Calculated properties

Within PET-OMAD-S (machine-learned potential), rhombohedral Mg7SeTe6 (R-3m, rhombohedral) is found to have a cell volume per atom of 24.9 A^3/atom.
orthorhombic Mg3SSe2 (Imm2, orthorhombic) was studied in DFT (PBEsol), where its θD from elastic constants equals 269.1 K.
In experiments on unstrained CuInSe2 (phase not stated), the band gap is 1.04 eV (bulk material). monoclinic copper indium diselenide (CuInSe2) (C2/m, monoclinic) (on the lattice of CuInS2) was studied in DFT (PBE), where its theoretical E_gap equals 0.00 eV.
Within SevenNet-l3i5 (machine-learned potential), orthorhombic ZrAg2BaTe4 (Cmm2, orthorhombic) (+3% uniaxial strain along [100], other dimensions held) is found to have a minimum optical phonon frequency ω_min at the Γ point (imaginary modes negative) of 24.94 cm-1.
Within DFT (LDA), orthorhombic ordered Sn0.5Si0.5O2 (C2221, orthorhombic) is found to have a cell volume per atom of 14.3 A^3/atom.
cubic Ag2SeBr6 (Fm-3m, cubic) was studied in PET-MAD-S 1.6 (machine-learned potential), where its minimum optical phonon frequency ω_min at the Γ point (imaginary modes negative) equals -85.20 cm-1.
rhombohedral zinc chloride (ZnCl2) (R-3m, rhombohedral) (at 0.5 GPa) was studied in GW (G₀W₀@PBEsol), where its theoretical minimum direct band gap equals 6.338 eV.
Within DFT (PBEsol), orthorhombic Cr3ZrN4 (Cmmm, orthorhombic) (at 9 GPa) is found to have a magnetic moment of 0.94 μ_B/atom.
Within DFT (LDA), CsRbIn2BrCl5 (Imm2) is found to have a cell volume per atom of 31.1 A^3/atom.
rhombohedral ordered Sn0.4Ge0.6 (R-3m, rhombohedral) (+1.6% biaxial strain in the (0001) plane) was studied in PET-OMat-S (machine-learned potential), where its strain-induced change in total energy equals 5.037 meV/atom and its mean in-plane stress (negative in compression) equals 1.675 GPa.
W3TiS2Se6 (Pm) was studied in PBE+D3(BJ), where its cell volume per atom equals 19.5 A^3/atom.
A two-dimensional (2D) nanosheet of bismuth sulfide (Bi2S3) was studied in PBE+D3(BJ), where its ionization potential equals 6.41 eV.
monoclinic ZnInSiN3 (Cc, monoclinic) (-1.2% biaxial strain in the (001) plane) was studied in HSE06@PBE, where its theoretical E_gap equals 2.89 eV.
Within DFT (r2SCAN), cubic BiTaK2O6 (Fm-3m, cubic) is found to have a minimum optical phonon frequency ω_min at the Γ point (imaginary modes negative) of 94.88 cm-1 and a ne − no of 0.000.
Within DFT (r2SCAN), rhombohedral SnMgLi2Ge2 (R3m, rhombohedral) (remark: doubtful: it includes the strain energy of another functional's geometry) is found to have a formation energy per atom of -0.27 eV/atom.
Within PBE+D3(BJ), 2H-germanium carbide (started as wurtzite) is found to have a ρ of 5.881 g/cm³, an average nearest-neighbor distance of 1.977 Å, an a-axis lattice constant of 3.225 Å, a c lattice constant of 5.307 Å and a shortest interatomic distance involving Ge of 1.977 Å.
Within DFT (r2SCAN), orthorhombic V3TaO8 (Amm2, orthorhombic) (+1% uniaxial strain along [010], other dimensions held) is found to have a theoretical E_gap of 0.00 eV.
Within DFT (r2SCAN), a two-dimensional (2D) nanosheet of WSeTe (remark: doubtful) is found to have a conduction band minimum below the vacuum level of 3.86 eV.
Within DFT (LDA), trigonal Ti5TaC4Si2 (P-3m1, trigonal) is found to have an a-axis lattice constant of 3.038 Å, a c lattice constant of 17.54 Å, a ρ of 6.212 g/cm³, an average nearest-neighbor distance of 2.186 Å, a shortest bond length from Ta to its first coordination sphere of 2.195 Å and a longest Ta bond length in the first coordination shell of 2.195 Å.
trigonal PbSnCaCl6 (P312, trigonal) was studied in HSE06@PBE, where its theoretical minimum direct band gap equals 3.743 eV.
Within DFT (r2SCAN), rock-salt CaSe (Fm-3m) (+1.12% shear strain between [001] and [110]) is found to have a strain-induced change in total energy of 0.281 meV/atom and a shear stress σs of 0.333 GPa.
Within rVV10, 2H-tungsten disulfide (+3% biaxial strain in the (0001) plane) is found to have a strain component in the direction normal to (0001) of -1.285 %.
Within DFT (PBE), monoclinic Ni2Fe5 (C2/m, monoclinic) is found to have an a-axis lattice constant of 16.78 Å, a length of lattice vector b of 3.936 Å, a c lattice constant of 2.469 Å, a ρ of 8.159 g/cm³, an average nearest-neighbor distance of 2.438 Å and a cell angle beta (conventional cell) of 97.99 degrees.
Within PET-MAD-S 1.6 (machine-learned potential), orthorhombic TiZr2Pb3O9 (Amm2, orthorhombic) is found to have a cell volume per atom of 13.9 A^3/atom.